Simulation summary

When gallium incorporated on the zinc sublattice (GaZn) (next to 2 S and 2 Se) in S2SeZn3 (Imm2) (substituted fraction x = 1/15) is calculated with DFT-PBEsol, the substitutional energy is 1.5 eV.

We ran DFT-PBE on phosphorus incorporated on the sulfur sublattice (PS) (site 3 of 3) in HfS3Se3Zr (Pm) (substituted fraction x = 1/12) (remark: doubtful: it includes the strain energy of another functional's geometry) and found that its substitutional energy is 2.3 eV.

We ran r²SCAN+rVV10 on germanium incorporated on the nitrogen sublattice (GeN) (site 6 of 6) in AlGaN2 (P3m1) (substituted fraction x = 1/24) and found that its substitutional energy is 7.0 eV.

When sulfur incorporated on the nitrogen sublattice (SN) in In3NP2 (P3m1) (substituted fraction x = 1/4) is calculated with r²SCAN+D3(BJ)-ATM, the substitutional energy is -2.5 eV.

When N substituting for O (3-fold site) in MgZnGe2O6 (R3) (1 in 24) is calculated with DFT-PBEsol, the substitutional energy is 4.9 eV.

When nitrogen incorporated on the germanium sublattice (NGe) in GeSi (Imm2) (-1% biaxial strain in the (001) plane ({100} in the parent tetragonal cell), 1/16 doping) is calculated with PET-OMat-S (machine-learned potential), the substitutional energy is 0.6 eV.

When nitrogen incorporated on the sulfur sublattice (NS) (next to 5 Zr) in HfS4Si4Zr3 (I4mm) (substituted fraction x = 1/8) is calculated with DFT (LDA) (remark: doubtful: it includes the strain energy of another functional's geometry), the substitutional energy is 1.6 eV.

We ran DFT-PBE on scandium incorporated on the zirconium sublattice (ScZr) in BZO (I4/mcm) (substituted fraction x = 1/6) and found that its substitutional energy is 2.4 eV.

We ran DFT-PBEsol on Pd substituting for Ag in LiAg2Ga (Fm-3m) (1 in 16) and found that its substitutional energy is -0.8 eV.

When silver incorporated on the zinc sublattice (AgZn) in Li2Pd4SnZn (R-3m) (substituted fraction x = 1/4) is calculated with DFT-r2SCAN, the substitutional energy is 1.1 eV.

We ran DFT-PBE on In substituting for Zn in beta-brass (CuZn) (Pm-3m) (1 in 16) and found that its substitutional energy is 0.5 eV.

When silicon incorporated on the boron sublattice (SiB) in boron phosphide (I-4m2) (+1.5% (001) epitaxial strain, dopant fraction 1/16) is calculated with DFT-PBE, the substitutional energy is 2.1 eV.

When tin incorporated on the aluminum sublattice (SnAl) (site 2 of 5) in Al2AsP (P-3m1) (substituted fraction x = 1/24) is calculated with DFT-PBE, the substitutional energy is 1.4 eV.

When phosphorus incorporated on the carbon sublattice (PC) in CGe2Si2Sn (P3m1) (substituted fraction x = 1/4) is calculated with DFT-PBEsol (remark: doubtful), the substitutional energy is -1.3 eV.

We ran SevenNet-0+D3(BJ) (machine-learned potential) on tin incorporated on the indium sublattice (SnIn) (site 2 of 2) in AlGaIn2N4 (I-4) (substituted fraction x = 1/8) and found that its substitutional energy is -0.2 eV.

We ran DFT-PBE on indium incorporated on the cadmium sublattice (InCd) in a sheet of cadmium(II) bromide (substituted fraction x = 1/12) and found that its substitutional energy is 0.9 eV.